{"compound": "orthorhombic W2TaSi6", "space_group": "Fmmm", "method": "PBEsol", "elastic Debye temperature [K]": 581.3}
{"compound": "monoclinic Cd4TaNbN6", "space_group": "C2", "method": "PBEsol", "elastic Debye temperature [K]": 285.9}
{"compound": "tetragonal RhPdZnAl", "space_group": "P4mm", "method": "HSE06", "elastic Debye temperature [K]": 391.7}
{"compound": "ScHfN2", "space_group": "P63/mmc", "method": "PET-OMat-S (machine-learned potential)", "elastic Debye temperature [K]": 584.4}
{"compound": "triclinic K4NiSb2S8", "space_group": "P-1", "method": "PBEsol", "elastic Debye temperature [K]": 160.1}
{"compound": "trigonal KTlS", "space_group": "P3m1", "method": "PBEsol+D3(BJ)", "elastic Debye temperature [K]": 153.6}
{"compound": "monoclinic RhAs2", "space_group": "P21/c", "method": "r2SCAN", "elastic Debye temperature [K]": 431.0}
{"compound": "MgRhZn", "space_group": "Amm2", "method": "HSE06", "elastic Debye temperature [K]": 386.6}
{"compound": "tetragonal MgGeN2", "space_group": "I-42d", "method": "PBEsol", "elastic Debye temperature [K]": 616.9}
{"compound": "rhombohedral HgBiAs", "space_group": "R3m", "method": "PBEsol", "elastic Debye temperature [K]": 122.5}
{"compound": "rhombohedral ScZnPO", "space_group": "R-3m", "method": "PBEsol", "elastic Debye temperature [K]": 491.9}
{"compound": "orthorhombic ScW5", "space_group": "Cmmm", "method": "HSE06", "elastic Debye temperature [K]": 291.5}
{"compound": "In2AsSb", "space_group": "R-3m", "method": "r2SCAN", "elastic Debye temperature [K]": 215.2}
{"compound": "orthorhombic Mo5Pt", "space_group": "Cmmm", "method": "PBEsol", "elastic Debye temperature [K]": 344.7}
{"compound": "tetragonal MgZr2Al", "space_group": "P4/mmm", "method": "LDA", "elastic Debye temperature [K]": 369.0}
{"compound": "SrSnSeO6", "space_group": "P312", "method": "vdW-DF2", "elastic Debye temperature [K]": 410.2}